Simulation summary

clean α-Al<sub>2</sub>O<sub>3</sub>(0001), surface Al atom (bonded to 3 O, and to O of the adsorbate; 0.2 Å above the adsorbate-free surface's top heavy atom; one of 3 alike) beside intact adsorbed dicobalt hexacarbonyl tert-butylacetylene, coverage 0.73 per nm² by r2SCAN ΔSCF on r2SCAN+rVV10 geometries (remark: its lab check passed, but had no case like this; its calibration, in a metal, may not carry over; a bond of the surface opens) → Al 2p3/2 core-level binding energy (CLBE, from the surface's pre-adsorption vacuum level, aligned to one measured peak) 78.88 eV